DFT results

Q: What does PET-OMat-S (machine-learned potential) give for NiCeLaO4 (I4mm) (remark: doubtful: it relaxed to a cell whose proportions differ from the given one's by over 8%)?
A: The lowest q = 0 optical phonon frequency ν_opt (minus sign if imaginary) is 38.92 cm-1.

Q: What does rev-vdW-DF2 give for Al2Ni (P-3m1) (-1.6% uniaxial strain parallel to [0001])?
A: The lowest q = 0 optical phonon frequency ν_opt (minus sign if imaginary) is 173.7 cm-1.

Q: What does PET-OMAD-S (machine-learned potential) give for ZnNaP (P4/nmm)?
A: The lowest q = 0 optical phonon frequency ν_opt (minus sign if imaginary) is 113.1 cm-1.

Q: What does DFT (PBEsol) give for niobium phosphide (I41md)?
A: The lowest q = 0 optical phonon frequency ν_opt (minus sign if imaginary) is 187.1 cm-1.